Calculated properties

Q: What does r2SCAN give for CoAl<sub>3</sub> (space group Pnma, no. 62)?
A: The plasma energy is 2.73 eV, the square root of the mean-square Fermi velocity is 4.07 ×10⁵ m/s, the ρ<sub>0λ</sub> product is 28.6 ×10⁻¹⁶ Ω m², the lowest plasma frequency ω<sub>p</sub> is 2.46 eV, the ħω_p (max) is 3.02 eV and the resistivity scaling figure of merit ρλ for the best axis is 24.1 ×10⁻¹⁶ Ω m².

Q: What does r2SCAN give for Li<sub>2</sub>MnHf<sub>2</sub>Se<sub>6</sub> (space group C2/m, no. 12)?
A: The average Bader charge of Li is 0.91 e, the average Bader charge of Mn is 1.20 e, the average Bader charge of Hf is 2.13 e and the average Bader charge of Se is -1.21 e.

Task: estimate the r2SCAN result for PdV<sub>2</sub>O<sub>6</sub> (space group C2/c, no. 15).
Answer: Pugh's ductility index (B/G) 3.14, longitudinal sound velocity 4.57 km s⁻¹, transverse wave speed c<sub>T</sub> 2.16 km s⁻¹, mean sound velocity v<sub>m</sub> 2.43 km s⁻¹, θ<sub>D</sub> 301 K and minimum phonon thermal conductivity 0.86 W/(m·K)

Task: estimate the r2SCAN result for Ta<sub>2</sub>RhPt (space group Cmmm, no. 65).
Answer: L* value 82, CIELAB a* (+ red, − green) -3, yellowness (b*) 2 and chroma (C*<sub>ab</sub>) 4